First-principles data

With GGA-PBE, we obtain for orthorhombic GeSc2SeTe3 (Imm2, No. 44) (at 1.5 GPa) a calculated bandgap of 0.18 eV.
With SCAN, we obtain for PtPdGe2 (Pmn21) (at 5 GPa) a calculated bandgap of 0.00 eV.